At the r2SCAN level, MnFe4 (I4/m) shows a wavelength (dip in reflectance) of 440 nm and a reflectance (dip in reflectance) of 46 %.